DFT results

1. pristine Cu(111), reaction HfCl4 → HfCl3* + Cl* at a full inhibitor layer of butylamine (bound by BuNH2 → C4H10N* + ½ H2; 6.1 per nm²), lateral cell area 1.48 nm², under 10 Pa of gas: transition-state theory on optB88-vdW//r2SCAN+rVV10 (remark: not checked against measurements; a product has no bond to the surface, and might desorb; an inhibitor lifts off the surface, over an unknown barrier; from a constrained structure, not a true saddle; includes a rearrangement of the surface; the inhibitors move aside, over an unknown barrier; with estimated vibrations) decadic logarithm of the reverse reaction rate constant, k in s⁻¹, at 250 °C 0.6
2. non-crystalline SiO2 with 4.1 surface OH groups per square nanometer, reaction O-H* + Hf(MeCp)2Me(OMe) → O-Hf(MeCp)2Me* + MeOH (Hf(MeCp)2Me(OMe) = methoxo(methyl)bis(methylcyclopentadienyl)hafnium) at a full inhibitor layer of (dimethylamino)trimethylsilane (bound by SiMe3(NMe2) + H* → SiC3H9* + C2H7N; 2.8 per nm²), lateral cell area 1.45 nm², under 10 Pa of gas: transition-state theory on r2SCAN+rVV10 (remark: not checked against measurements; a higher saddle may lie on the way; a spectator ligand has slipped on or left its metal; one patch of a glass that a learned potential made; the slab has a lower form; with estimated vibrations) decadic logarithm of the reverse reaction rate constant, k in s⁻¹, at 250 °C 11.0